DFT results

Formula, Symmetry, Functional, Result
intermetallic BaCdZn, No. 194, r²SCAN, magnetization M 0.00 Bohr magnetons per atom
MnZrCl6, R-3, r2SCAN+U, magnetization M 0.00 Bohr magnetons per atom
Cs3AlF6, R-3, r²SCAN, magnetization M 0.00 Bohr magnetons per atom
KCuZnAs₄ (potassium copper zinc arsenide), No. 119, r²SCAN, heat of formation -0.21 eV/atom